First-principles data

According to r2SCAN+rVV10, a single Hf adatom on bare WC(0001), ending in W has a nearest W neighbor distance in the transition-state geometry of the most favorable hop of 2.62 Å, a height above the topmost atom of the clean surface at the saddle point of the lowest-barrier hop of 2.12 Å, a QTAIM (Bader) charge at the saddle point of the lowest-barrier hop of 0.66 e and an unsigned Hirshfeld spin moment of the adatom in the transition state for the easiest hop of 1.03 μ_B.
According to r2SCAN+rVV10, a lone Hf ad-atom on W(110) has a nearest W neighbor distance in the transition-state geometry of the most favorable hop of 2.58 Å, a height above the topmost atom of the clean surface at the saddle point of the lowest-barrier hop of 2.10 Å, a QTAIM (Bader) charge at the saddle point of the lowest-barrier hop of 0.81 e and an unsigned Hirshfeld spin moment of the adatom in the transition state for the easiest hop of 0.00 μ_B.